Computed values

A free-standing 1.76 nm thick (101) film of Ta2Si in I4/mcm (27 atomic layers, both faces Ta-terminated and cut 0.34 Å above the next Si layer, 300 K, current along [1-1-1]) was studied in RPBE on rescaled r2SCAN geometries (remark: not checked against measurements), where its ballistic conductance per unit width G/W equals 5.80 G₀/nm, its ballistic electrical conductance divided by cross-section area equals 0.253 ×10¹⁵ S/m², its per-area ballistic conductance ratio (G/A)/(G/A)_bulk equals 0.571 and its bulk-normalized conductivity (CRTA, same τ as bulk) equals 0.259.
An ordered monolayer of the amine C6H7N (R-NH2 → RNH2*, R = phenyl) on theta-TaN(0001) terminated by Ta (surface density 3.36 molecules per nm², 1 in each cell) was studied in r2SCAN+rVV10 on rev-vdW-DF2 geometries (remark: this kind of calculation missed its lab check; such changes were mostly too negative; a ring has leant over, and binds through its carbons), where its work function change upon coating equals -2.84 eV.
a freestanding (010)-oriented HfO<sub>2</sub> thin film 6 cation layers thick, cut from the ferroelectric orthorhombic Pca2_1 phase (P ∥ c, 2 H<sub>2</sub>O(ads) per face, 26 Å² cell) was studied in LDA on r2SCAN+rVV10 geometries (remark: the same calculation in r2SCAN+rVV10 missed its lab check; the bare film is only metastable), where its E<sub>ads</sub> per H<sub>2</sub>O on the clean slab (negative if exothermic) equals -2.158 eV.
Si_Mg-doped MgZnO<sub>2</sub> (Pmc2_1, 3.12% of Mg sites, 6.6×10^20 cm^-3) (ordered-alloy model without spin-orbit coupling, periodic arrangement of neutral dopant atoms, undoped bulk r2SCAN cell dimensions) was studied in LAK on r2SCAN geometries (remark: the same calculation in HSE06 missed its lab check), where its Burstein–Moss shift ΔE<sub>BM</sub> (undoped host, rigid bands, same electron concentration) equals 1.094 eV, its optical mass m<sub>opt</sub> of the unperturbed host bands filled to the same electron concentration equals 0.505 m_e and its unscreened plasma energy of the undoped host in the rigid-band approximation at the same electron concentration equals 1.90 eV.
The reaction Si-C + HBr → Si-Br + H-C of one molecule with one Si-C bond in Si<sub>32</sub>C<sub>16</sub>O<sub>48</sub>H<sub>32</sub> supercell representing OSG (SiCOH) with one CH<sub>2</sub> bridge per three oxygen bridges (one representative site, d(Si–C) = 1.85 Å, attacked Si bound to 2 O + 2 C, leaving C to 2 H + 2 Si, ∠Si–C–X = 109°, 109°, 110°) was studied in PBE0-D3(BJ) on r2SCAN+rVV10 geometries (remark: not checked against measurements; the glass is a bond-switching model), where its insertion energy of the intact molecule from the gas phase to a site beside the bond in the empty glass equals 0.20 eV.
Within DFT (r2SCAN), an extra W atom in amorphous W50Si20N30 (relaxed from the largest voids, mean over sites) (remark: this method missed its lab check; a learned potential made the glass; an estimate, as the glass settled further at some sites; other atoms move most in some hops; single hops understate the barrier to diffusion) is found to have a transition-state solution energy for the easiest hop, relative to bulk tungsten of 2.47 eV.
The etch step (*Ge)3GeBr + H(g) → (*Ge)2GeHBr + *Ge• (H• breaking the Ge-Ge back bond) on Br-covered Ge(111) with one adatom bound to each topmost Ge (cell area 1.25 nm²) was studied in r2SCAN+rVV10, where its ZPE(adsorbed reactant state) − ZPE(separated reactants) equals 0.02 eV and its ZPE(product) − ZPE(separated reactants) equals 0.19 eV.
The etch step CHF3(g) → CHF2 (on 1 Ni) + F (on 3 Ni) (CHF3 breaking its C-F bond) on clean Ni(111) slab (0.83 nm² supercell) was studied in rev-vdW-DF2//r2SCAN+rVV10 (remark: not checked against measurements), where its reaction barrier with respect to the adsorbed reactant equals 1.56 eV, its TS energy relative to separated reactants equals 1.43 eV, its reverse barrier equals 1.49 eV and its effective barrier, defined as the largest rise from any state to a later state equals 1.56 eV.
Within hybrid DFT (HSE06), Al on Ti's site next to Mg on Ti's site in rutile TiO2 in P42/mnm (charge 0, spin 1/2, about C1 symmetry, nucleus: O with 1 O at 1.33 Å, 1 Al at 1.94 Å, 1 Mg at 2.29 Å and 1 Ti at 2.63 Å, 1.33 Å from the atom with the most spin) (remark: a lower, rearranged state exists) is found to have a ¹⁷O HFC principal value A<sub>ii</sub> (lowest in magnitude) of 36.0 MHz, a ¹⁷O principal hyperfine coupling constant (middle by magnitude) of 39.1 MHz, a ¹⁷O HFC principal value A<sub>ii</sub> (greatest in magnitude) of -196 MHz and a core-polarization contribution to the ¹⁷O isotropic hyperfine coupling constant of 63.6 MHz.
Within hybrid DFT (HSE06), Al on In's site next to Al on In's site in bixbyite In2O3 in Ia-3 (charge +1, spin 1/2, on the In site with 6 O at a mean 2.18 Å and the In site with 6 O at a mean 2.19 Å, about C1 symmetry, nucleus: Al with 6 O at 1.88 to 2.13 Å, part of the defect, 1.88 Å from the atom with the most spin) (remark: the isotropic part lacks core polarization) is found to have a principal ²⁷Al hyperfine coupling of smallest magnitude of -24.9 MHz, an aluminum-27 A-tensor principal value ranked second by magnitude of -27.7 MHz and a largest-magnitude principal value of the ²⁷Al hyperfine tensor of -28.2 MHz.
The band of the rock of CH3 bonded to C (mixed with the bend of CH bonded to two C and three Mo; bend of CH bonded to two C, Mo and Pt; one mode per cell) at the reacting site after the step Pt(MeCp)Me3 → Pt(MeCp)Me2* + Me* on bare molybdenum (110) substrate (1.1 nm² surface cell) was studied in r2SCAN+rVV10 (remark: other bonds also changed, which the equation doesn't show; the product may have lower forms), where its share of the assigned vibration in the band equals 48 %.
Within hybrid DFT (HSE06), the F interstitial in ζ-Nb<sub>2</sub>O<sub>5</sub> (remark: a lower state may be missing; the guest may have taken a host atom's site; a further charge may be stable; this method missed its lab check) is found to have a highest stable charge q of 4 e.
Within DFT (r2SCAN), an O atom (neighbours Zn at 2.02 Å (which has 4 O), In at 2.12 Å (5 O), Zn at 2.16 Å (5 O), In at 2.19 Å (4 O); 2.85 Å from the defect) at an O vacancy (charge 0; the missing O was bonded to 2 In and 1 Zn; nearest metals Zn at 1.6 Å, In at 1.7 Å, In at 1.8 Å, In at 3.3 Å and Zn at 3.6 Å) in amorphous oxide of In and Zn in the atomic ratio 1:2 (remark: not checked against measurements; a learned potential made the glass; with the core hole its sign may differ) is found to have an O 1s binding energy shift in the initial-state approximation, relative to the O mean in the pristine film of 0.46 eV and an initial-state O 1s core-level binding energy shift relative to the same atom in the defect-free structure of 0.28 eV.
An N atom (bonded to 3 Si at 1.66 to 1.76 Å; 5.3 Å from the defect's centre; 5.4 Å into the amorphous Si3N4 from the interface at the metal face (0001) of Al0.25Ga0.75N) at an N vacancy (charge 0; spin moment 1 μB; 3.7 Å into the amorphous Si3N4 from the interface at the N face (000-1) of Al0.25Ga0.75N) in a stack of Si3N4 on the polar faces of Al0.25Ga0.75N was studied in PBEsol ΔSCF on HSE06 geometries (remark: atoms' shifts narrowly missed their lab check; one small model of the interface; the carrier is trapped on other atoms nearby; includes this model's interface dipole), where its ΔE<sub>init</sub>(N 1s) relative to the mean binding energy inside defect-free Al<sub>0.25</sub>Ga<sub>0.75</sub>N equals -0.28 eV and its final-state shift ΔE<sub>fin</sub>(N 1s) relative to the defect-free Al<sub>0.25</sub>Ga<sub>0.75</sub>N interior mean equals 0.76 eV.
Within RPBE on r2SCAN geometries, Rh_Zr substitutional defect in amorphous ZrB<sub>2</sub> (averaged over sites) (remark: not checked against measurements; a learned potential made the glass; some hops differ from the host atom's; sites were chosen for an easy hop of the host's atom) is found to have an impurity–vacancy binding energy with a neighboring V_Zr (positive values mean attraction) of 0.06 eV and an E<sub>a</sub>(vacancy hop) − E<sub>a</sub>(Zr self-hop), from barrier difference minus vacancy binding of 0.05 eV.
a freestanding Hf<sub>0.5</sub>Zr<sub>0.5</sub>O<sub>2</sub> membrane with (100) faces and 6 cation layers, derived from the monoclinic P21/c polymorph (hafnium planes alternating with zirconium planes, each surface having 1 oxygen atom(s) per 27 Å² cell replaced with 2 fluorine atoms apiece) was studied in one-shot HSE06 on r2SCAN+rVV10 orbitals and geometries (remark: not checked against measurements; the k-mesh can miss a band edge), where its E<sub>ea</sub> relative to the bulk conduction-band edge (mean of both sides) equals 4.32 eV.